First-principles data

formula & space group & system & functional & shear modulus μ [GPa] & elastic modulus [GPa] \\
\hline
orthorhombic Zr$_{7}$Be$_{2}$Te$_{2}$ & Imm2 & - & r2SCAN & 54 & 138 \\
D022-ordered CrNi$_{3}$ & - & - & r2SCAN & 106 & 269 \\
CaPtBe & P63/mmc & no spin & r2SCAN & 32 & 86 \\
MgV2Rh5Pd4 & Pmm2 & - & r2SCAN & 104 & 268 \\